Simulation summary

Ba3P2Se8 (space group P21/c) / r2SCAN+rVV10 / elastic constant C46 1.0 GPa
C11H11N3O4 (space group P-1) / r2SCAN+rVV10 / elastic constant C24 6.6 GPa / elastic constant C25 1.8 GPa / elastic constant C26 -0.3 GPa / elastic constant C34 10.3 GPa / elastic constant C35 2.9 GPa / elastic constant C36 1.0 GPa
Ti3Ir2Pt (space group Cmmm) / r²SCAN / elastic constant C44 92.7 GPa / elastic constant C55 95.8 GPa / elastic constant C66 119 GPa
triclinic CsPO2S (space group P-1, no. 2) / r2SCAN+rVV10 / elastic constant C44 9.7 GPa / elastic constant C55 7.1 GPa / elastic constant C66 6.8 GPa / elastic constant C14 0.4 GPa / elastic constant C15 -1.1 GPa / elastic constant C16 -3.3 GPa
monoclinic Sr3Cu4Al2 (space group C2/m, no. 12) / r²SCAN / elastic constant C46 7.9 GPa
orthorhombic Fe3Pd13 (space group Amm2, no. 38) / r²SCAN / elastic constant C44 88.1 GPa / elastic constant C55 77.4 GPa / elastic constant C66 96.2 GPa
triclinic NbO2 (space group P-1, no. 2) / r²SCAN / elastic constant C45 -44.9 GPa / elastic constant C46 -26.0 GPa / elastic constant C56 12.2 GPa
Ca3MgSc3Te8 (space group R-3m) / r2SCAN+rVV10 / elastic constant C11 87.9 GPa / elastic constant C12 25.7 GPa / elastic constant C13 31.4 GPa / elastic constant C33 73.4 GPa / elastic constant C44 37.2 GPa / elastic constant C14 -12.2 GPa
CaSc2Rh3 (space group P4/mmm) / r²SCAN / elastic constant C11 197 GPa / elastic constant C12 75.3 GPa / elastic constant C13 75.1 GPa / elastic constant C33 181 GPa / elastic constant C44 44.2 GPa / elastic constant C66 46.2 GPa
La6Bi2AsTe3 (space group C2/m) / r2SCAN+rVV10 / elastic constant C46 -10.4 GPa
orthorhombic SrCaPdGa (space group Amm2, no. 38) / r²SCAN / elastic constant C44 21.3 GPa / elastic constant C55 17.5 GPa / elastic constant C66 17.9 GPa
monoclinic Mg2MnTa2O8 (space group C2/c, no. 15) / r2SCAN+U / elastic constant C46 0.9 GPa